an extra Sn atom in amorphous Ti38B25N37 (relaxed from the largest voids, mean over sites) was studied in PBEsol on r2SCAN geometries (remark: the same calculation in r2SCAN missed its lab check; a learned potential made the glass; other atoms move most in some hops; a lower path may be missing; single hops understate the barrier to diffusion), where its Em of the easiest single hop equals 2.12 eV and its solution energy at the transition state of the lowest-barrier hop (bulk Sn reference) equals 3.45 eV.